Simulation summary

| crystal | system | theory | remark | ligand-uptake reaction energy [eV] |
|---|---|---|---|---|
| clean α-Al2O3(0001) | reaction AlCl3(PMe3)* + PMe3(g) → AlCl3(PMe3)2* at a top Al atom (originally bonded to 3 O), surface area of 1.37 nm² per cell | rev-vdW-DF2//r2SCAN+rVV10 | not checked against measurements; a state may be metastable | -0.16 |
| fluorinated monoclinic HfO2(-111), with 18.3 F per nm² | reaction Hf(CH3COO)* + F* + CH3COOH(g) → Hf(CH3COO)2* + HF(g) at a top Hf atom (originally bonded to already come out onto the surface, 6.3 Å from its site, and has 6 F), in a rebuilt form of the surface, 1.31 nm² cell | RPBE//r2SCAN+rVV10 | not checked against measurements; a state may be metastable; crowded by its periodic images; the surface has many rebuilt forms, and lower ones may exist; the surface is metastable, as it has a lower form | 0.32 |